{"formula": "monoclinic ReSc3O", "sg": "C2/m, no. 12", "xc": "r2SCAN meta-GGA", "net magnetization [μB per atom]": 0.0}
{"formula": "Sr5Au2O8", "sg": "I4/mmm", "xc": "r2SCANh", "net magnetization [μB per atom]": 0.0}
{"formula": "tetragonal CuLiTe", "sg": "P4/nmm, no. 129", "xc": "r2SCAN+rVV10", "net magnetization [μB per atom]": 0.0}
{"formula": "monoclinic AcSiSe3", "sg": "P2_1/c, no. 14", "xc": "r2SCAN+rVV10", "net magnetization [μB per atom]": 0.0}
{"formula": "Sr2CdZnS4", "sg": "I-42m", "xc": "r2SCAN meta-GGA", "net magnetization [μB per atom]": 0.0}
{"formula": "tetragonal Sn9Be7As16", "sg": "I-4, no. 82", "xc": "r2SCANh", "net magnetization [μB per atom]": 0.0}
{"formula": "RbBO2", "sg": "R-3c", "xc": "r2SCAN meta-GGA", "net magnetization [μB per atom]": 0.0}
{"formula": "tetragonal SnAuCa2", "sg": "P4/mmm, no. 123", "xc": "r2SCAN meta-GGA", "net magnetization [μB per atom]": 0.0}
{"formula": "tetragonal VZrGe", "sg": "P4/nmm, no. 129", "xc": "r2SCAN meta-GGA", "net magnetization [μB per atom]": 0.0}
{"formula": "hexagonal GaPt2Si2", "sg": "P6_3/mmc, no. 194", "xc": "r2SCAN meta-GGA", "net magnetization [μB per atom]": 0.0}
{"formula": "monoclinic GaAu11La", "sg": "C2/m, no. 12", "xc": "r2SCAN meta-GGA", "net magnetization [μB per atom]": 0.0}
{"formula": "orthorhombic boron sulfide", "sg": "Cmcm, no. 63", "xc": "r2SCAN meta-GGA", "net magnetization [μB per atom]": 0.0}
{"formula": "monoclinic Hf15CaSi16", "sg": "Cm, no. 8", "xc": "DFT (PBEsol)", "net magnetization [μB per atom]": 0.0}
{"formula": "orthorhombic HfY2O5", "sg": "Cmcm, no. 63", "xc": "r2SCAN meta-GGA", "net magnetization [μB per atom]": 0.0}
{"formula": "hexagonal In9Ni2Cs", "sg": "P6/mmm, no. 191", "xc": "r2SCAN+rVV10", "net magnetization [μB per atom]": 0.0}
{"formula": "orthorhombic strontium scandate", "sg": "Cmcm, no. 63", "xc": "r2SCAN meta-GGA", "net magnetization [μB per atom]": 0.0}
{"formula": "cubic Al16Ir7Ti6", "sg": "Fm-3m, no. 225", "xc": "r2SCAN meta-GGA", "net magnetization [μB per atom]": 0.0}
{"formula": "tetragonal V4Ba12O19", "sg": "P4/m, no. 83", "xc": "r2SCAN meta-GGA", "remark": "the magnetic order is undecided", "net magnetization [μB per atom]": 0.1}
{"formula": "orthorhombic CdHg2SeS2", "sg": "Cmc2_1, no. 36", "xc": "HSE06+D3", "net magnetization [μB per atom]": 0.0}
{"formula": "orthorhombic Sn3SrSe4", "sg": "Cmmm, no. 65", "xc": "r2SCAN+rVV10", "net magnetization [μB per atom]": 0.0}
{"formula": "tetragonal Pd2Zr", "sg": "I4/mmm, no. 139", "xc": "r2SCAN meta-GGA", "net magnetization [μB per atom]": 0.0}
{"formula": "LaHg2Bi", "sg": "P4/mmm", "xc": "r2SCAN+rVV10", "net magnetization [μB per atom]": 0.0}
{"formula": "TlTeS", "sg": "P21/c", "xc": "r2SCAN+rVV10", "net magnetization [μB per atom]": 0.0}
{"formula": "monoclinic BiBa3P", "sg": "P2_1/c, no. 14", "xc": "r2SCAN+rVV10", "net magnetization [μB per atom]": 0.0}